crystal, symmetry, method, remark, result
Pt4NiHg, #123, DFT-HSE06, -, density of states within about 0.4 eV of the Fermi level 0.424 states/eV per atom; spin polarisation near the Fermi level -13.78 %; largest spin moment on one atom 1.356 μB
GdGa3O6, R3, AM05+U+SOC, -, mean electron mass 0.28 electron masses
MgCd2S3, #164, DFT-PBEsol, without LO-TO splitting, top optical phonon 315 cm⁻¹
Nb2Ru, #164, DFT (LDA), -, volume 15.8 Å³ per atom
Hf2V3Mn, R-3m, DFT-r2SCAN, without LO-TO splitting, top optical phonon 318 cm⁻¹
ordered HgSe0.75Te0.25, #166, DFT-PBEsol, -, lowest optical phonon at the zone centre (negative if imaginary) -27.82 cm⁻¹
Zr3Mo, #71, DFT-PBEsol, without LO-TO splitting, top optical phonon 194 cm⁻¹
ordered Ag2AuTa0.5Nb0.5Se2S2, #25, r2SCAN+SOC, -, energy of mixing from Ag4Au2TaNbS8 and Ag4Au2TaNbSe8 in the P-4m2 structure -3.672 meV/atom